DFT results

1. AuSbP2F12 [P21/c]: r2SCAN+rVV10 shortest P–F bond length 1.53 angstrom, shortest Sb–F bond length 1.89 angstrom, shortest Au–P bond length 2.26 angstrom
2. RhPt5 [C2/m]: r²SCAN nearest-neighbour spacing d(Pt–Pt) 2.75 angstrom, shortest Rh–Pt bond length 2.75 angstrom